First-principles data

- HfSiSe (hafnium silicon selenide) [P4/nmm], spin-orbit: if heavy: the bands' velocities (r2SCAN, with PBEsol's spin-orbit correction) unscreened free-carrier plasma energy (r2SCAN meta-GGA, any SOC correction included) 3.00 eV
- AgCuAuTaTe4 [P3m1], temperature: 300: Boltzmann equation in PET-MAD, on a structure that the potential relaxed and DFT didn't relative weight of the Wigner coherence term in κ_lat at room temperature (BTE with an ML interatomic potential) 6.79 %, four-phonon scattering rate normalized to the total rate for heat-carrying phonons at room temperature (BTE with MLP force constants) 21.4 %, phonon MFP at 50% of cumulative κ_L at room temperature from the Boltzmann transport equation with an MLIP 86.7 nm, lattice thermal conductivity along the a axis at room temperature from the Boltzmann transport equation with a machine learning interatomic potential 1.10 W/mK, lattice thermal conductivity along the b axis at room temperature from the Boltzmann transport equation with a machine-learning potential 1.10 W/mK, c-axis lattice thermal conductivity at room temperature from the Boltzmann transport equation with a machine-learned potential 1.14 W/mK
- WMgYLiN4 [Pna21]: r2SCAN, for one domain at 0 K magnitude of the longitudinal piezoelectric coefficient d_33 along c 204.3 pC/N
- (11-20) Ta2KRb3Cs2O8 surface [R3]: DFT-r2SCAN surface energy 0.2 J/m²
- InScSe2 [R-3m]: evGW0 from r2SCAN evGW0 direct band gap 2.07 eV
- Be3SrO4 [P-62c]: DFT-r2SCAN calculated density 3.65 g/cc, energy above the convex hull of competing phases -10 meV atom⁻¹, E_coh 6.06 eV per atom
- IrBO3 [R-3c], temperature: 300: DFT-HSE06 largest eigenvalue of the κ_l tensor at room temperature (HSE06 + BTE) 87.80 W/mK, directionally averaged lattice thermal conductivity κ_L of the isotopically pure crystal at room temperature from the HSE06 phonon BTE 85.74 W/mK, proportion of heat-carrying phonon scattering due to 4-phonon interactions at room temperature (Peierls-Boltzmann equation, HSE06 hybrid functional) 2.8 %, HSE06 BTE mean free path Λ_50 at 50% thermal conductivity accumulation at room temperature 194.3 nm, a-axis lattice thermal conductivity at room temperature (BTE, HSE06) 87.80 W/mK, κ_L along b at room temperature (BTE, HSE06) 87.80 W/mK
- Nb2MgSi2 [P4/mbm]: DFT-r2SCAN formation energy from the elements -0.5 eV per atom
- Sc2CF [R-3m]: DFT-PBEsol volume per atom 13 Å^3/atom
- inverse trirutile Cr2WO6 [P42/mnm]: HSE06, on the structure from r2SCAN+U optical dielectric constant ε_∞ calculated with HSE06 5.64
- Lu2SrH4O2 [P-3m1]: DFT-r2SCAN calculated VBM–CBM gap 2.0 eV
- GeAs2Te4 [R-3m]: HSE06+D3 magnetic moment per atom 0.0 Bohr magnetons per atom
- Al4Ga4Cu3Ni [P-43m]: DFT-PBEsol calculated density 5.74 g/cc, energy above the convex hull of competing phases 18 meV atom⁻¹, DOS(E_F) 0.29 per eV per atom
- ZnBaOTe [R3m]: rev-vdW-DF2 magnetic moment per atom 0.0 Bohr magnetons per atom
- ZrSeS2 [P21/m]: r2SCAN+rVV10 formation energy from the elements -1.4 eV per atom
- Na3HTe [P63/mmc]: derived from AMSET without the carriers' screening of phonons (r2SCAN's bands fitted to HSE06's, with spin-orbit coupling), and from the phonons' Boltzmann equation (r2SCAN) ZT_max (p-type, T = 900 K, κ_ph scaled from 300 K) 0.67